compound, symmetry, functional, remark, result
Ba3Br5Cl, "Amm2, No. 38", TASK, doubtful, hole eff. mass (directional harmonic avg.) 1.467 m_0
CaAs2N4, "Cc, No. 9", DFT (PBEsol), doubtful, hole eff. mass (directional harmonic avg.) 1.331 m_0
LiSr2AgP2, "P-6m2, No. 187", DFT (PBEsol), -, hole eff. mass (directional harmonic avg.) 0.139 m_0; Voigt–Reuss–Hill shear modulus 39.83 GPa; Young's modulus E in the Hill approximation 96.66 GPa; elastic constant C11 130.1 GPa; elastic constant C12 36.88 GPa
CsInI2, "C2/c, No. 15", DFT (LDA), doubtful: it relaxed to a cell whose proportions differ from the given one's by over 8%, hole eff. mass (directional harmonic avg.) 0.460 m_0
K2RbSc3Se6, "Cm, No. 8", mBJ, -, hole eff. mass (directional harmonic avg.) 0.599 m_0
NaCd2AlS4, I-42m, r2SCAN+rVV10+SOC, -, hole eff. mass (directional harmonic avg.) 0.801 m_0
Cd6SSe4Te, "P3m1, No. 156", r2SCAN+rVV10, -, hole eff. mass (directional harmonic avg.) 0.302 m_0
ZrTi2S3H3Br3, "Cm, No. 8", rVV10, -, hole eff. mass (directional harmonic avg.) 1.431 m_0; Voigt–Reuss–Hill shear modulus 24.63 GPa; Young's modulus E in the Hill approximation 63.01 GPa; maximum zone-centre phonon frequency ω_max of the modelled cell 1253 cm^-1; alloy formation enthalpy from the R3m parent compounds ZrSHBr and TiSHBr 11.48 meV atom⁻¹; polycrystalline Poisson's ratio ν (Hill average) 0.279